Computed values

We ran r2SCAN meta-GGA on EuRuIrAs2 (space group I-4m2, No. 119) and found that its largest atom-resolved magnetic moment is 6.88 Bohr magnetons, its magnetization is 0.85 T, its Fermi-level spin polarization magnitude is 20 % and its energy advantage of parallel spin alignment over the best alternative arrangement is 5.1 meV per magnetic atom.

When RbAgNi4Se4 (space group P4/mmm) is calculated with r²SCAN+rVV10, the largest atom-resolved magnetic moment is 0.81 Bohr magnetons, the magnetization is 0.00 T, the Fermi-level spin polarization magnitude is 0.0 % and the energy advantage of parallel spin alignment over the best alternative arrangement is -6 meV per magnetic atom.

When LuFe2HfO6 (space group P21) is calculated with r²SCAN+U, the largest atom-resolved magnetic moment is 3.99 Bohr magnetons, the magnetization is 0.00 T and the energy advantage of parallel spin alignment over the best alternative arrangement is -30 meV per magnetic atom.

We ran DFT (PBE) on V2FeB4 (space group Immm) and found that its largest atom-resolved magnetic moment is 1.36 Bohr magnetons, its magnetization is 0.00 T, its Fermi-level spin polarization magnitude is 0.0 % and its energy advantage of parallel spin alignment over the best alternative arrangement is -42 meV per magnetic atom.

When NiCoSe2 (space group P-4m2, No. 115) is calculated with r2SCAN meta-GGA, the largest atom-resolved magnetic moment is 2.18 Bohr magnetons, the magnetization is 0.15 T and the Fermi-level spin polarization magnitude is 72 %.

When layered perovskite Sr2RuO4 (space group I4/mmm, No. 139) is calculated with r2SCAN meta-GGA (remark: the magnetic order is undecided), the largest atom-resolved magnetic moment is 1.09 Bohr magnetons, the magnetization is 0.24 T, the Fermi-level spin polarization magnitude is 99 % and the energy advantage of parallel spin alignment over the best alternative arrangement is 2 meV per magnetic atom.

When LiFeSiO4 (space group Pc) is calculated with DFT (PBE), the largest atom-resolved magnetic moment is 3.60 Bohr magnetons, the magnetization is 0.00 T and the energy advantage of parallel spin alignment over the best alternative arrangement is -14.2 meV per magnetic atom.

When Mn2SnS4 (space group I-42m, No. 121) is calculated with DFT (PBEsol), the largest atom-resolved magnetic moment is 3.61 Bohr magnetons, the magnetization is 0.00 T and the energy advantage of parallel spin alignment over the best alternative arrangement is -290 meV per magnetic atom.

We ran r2SCAN meta-GGA on Ni3S4 (space group Fd-3m) and found that its largest atom-resolved magnetic moment is 0.47 Bohr magnetons, its magnetization is 0.03 T and its Fermi-level spin polarization magnitude is 59 %.

When Ti2TcO6 (space group P-31m, No. 162) is calculated with r²SCAN+U, the largest atom-resolved magnetic moment is 1.39 Bohr magnetons, the magnetization is 0.00 T and the energy advantage of parallel spin alignment over the best alternative arrangement is -295 meV per magnetic atom.

We ran r²SCAN+U on KCoO2 (space group P2_1/c, No. 14) and found that its largest atom-resolved magnetic moment is 2.71 Bohr magnetons, its magnetization is 0.00 T and its energy advantage of parallel spin alignment over the best alternative arrangement is -182 meV per magnetic atom.

We ran DFT (PBE) on Cs5GdS4 (space group I222) and found that its largest atom-resolved magnetic moment is 6.90 Bohr magnetons, its magnetization is 0.18 T and its energy advantage of parallel spin alignment over the best alternative arrangement is 0.0 meV per magnetic atom.

When MnS2 (space group Pnnm) is calculated with r²SCAN+rVV10, the largest atom-resolved magnetic moment is 4.21 Bohr magnetons, the magnetization is 0.00 T and the energy advantage of parallel spin alignment over the best alternative arrangement is -140 meV per magnetic atom. Experiment gives MnS2 (Pa-3) an ordered moment of 5 μB (for Mn, 4.2 K).

When Ge2VO6 (space group Pmn21) is calculated with r²SCAN+U, the largest atom-resolved magnetic moment is 0.75 Bohr magnetons, the magnetization is 0.00 T and the energy advantage of parallel spin alignment over the best alternative arrangement is -10 meV per magnetic atom.

We ran r2SCAN meta-GGA on MnFe2NiB2 (space group Fmm2) and found that its largest atom-resolved magnetic moment is 2.85 Bohr magnetons, its magnetization is 1.66 T, its Fermi-level spin polarization magnitude is 37 % and its energy advantage of parallel spin alignment over the best alternative arrangement is 85.4 meV per magnetic atom.

We ran r2SCAN meta-GGA on CeNi2As2 (space group I4/mmm) (remark: the magnetic order is undecided) and found that its largest atom-resolved magnetic moment is 0.85 Bohr magnetons, its magnetization is 0.00 T, its Fermi-level spin polarization magnitude is 0.0 % and its energy advantage of parallel spin alignment over the best alternative arrangement is -2 meV per magnetic atom.